amorphous Al2O3 surface at a coverage of 7.2 OH per nm², C atom (bonded to 3 H and Al; one of 2 alike) of intact adsorbed AlHMe2, areal coverage of 0.90 per square nanometer by r2SCAN ΔSCF on r2SCAN+rVV10 geometries (remark: not checked against measurements; one small patch, and a learned potential made the glass; the surface is metastable, as it has a lower form; a bond of the surface opens) → core-level C 1s binding-energy shift (relative to C bonded to 3 H and Al in gaseous AlHMe2) -1.44 eV, initial-state part of the C 1s shift (relative to C bonded to 3 H and Al in gaseous AlHMe2) -0.61 eV, final-state (screening) part of the C 1s shift (relative to C bonded to 3 H and Al in gaseous AlHMe2) -0.83 eV